r2SCAN+rVV10 gives the etch step (*Si)2(*SiF)SiF + HF(g) → (*Si)(*SiF)SiF2 + *SiH (HF breaking the Si-Si back bond; doped with As; As in place of a subsurface Si, two bonds from the site) on silicon (100) surface in the 2×1 reconstruction with one fluorine atom at each end of every dimer (1.18 nm² surface cell) (remark: a state is metallic, and so sensitive to the k-mesh; for very heavy doping, and the dopant's effect is uncertain by about 0.1 eV) a Si–F distance of the newly created bond at the product geometry of 1.59 Å and a Si–H distance of the newly created bond at the product geometry of 1.49 Å. r2SCAN + T-matrix and Boltzmann transport predicts that Sn on Al's site in wurtzite AlN (space group P63mc) (charge -1, no free-carrier scattering, averaged over directions) (remark: this method missed its lab check on dopants that give free carriers; the defect's scattering is probably a little low) has a lattice thermal conductivity at 300 K for a defect concentration of 1 × 10¹⁷ cm⁻³ of 341 W/(m K), a 300 K lattice thermal conductivity at a defect density of 1E18 cm-3 of 319 W/(m K), a lattice thermal conductivity at 300 K for a defect concentration of 1 × 10¹⁹ cm⁻³ of 236 W/(m K) and a lattice contribution to the thermal conductivity at 300 K with 1 × 10²⁰ defects per cm³ of 94.8 W/(m K).